Calculations on L10 MnPd in P4/mmm, #123 with DFT-LDA yield a lead of the lowest order, collinear or not, over parallel spins of 311 meV per magnetic atom.
Calculations on Fe9O10 in P-1, #2 with r²SCAN+U yield a lead of the lowest order, collinear or not, over parallel spins of 50 meV per magnetic atom.